Compound  Symmetry  Case  Method  Result
α-BiSeO3Cl  -  antimony substitutional on selenium (Sb_{Se}), 1 in 4  hybrid DFT (HSE06)  unit cell dimension a 6.581 Å; b lattice parameter 8.059 Å; lattice parameter c 8.803 Å; avg. dopant–NN distance (3 neighbors) 1.914 Å; relative change in mean atomic volume -0.325 %
tetragonal Sc2RuZn2  I4/mmm  -  DFT (r2SCAN)  unit cell dimension a 3.235 Å; lattice parameter c 16.18 Å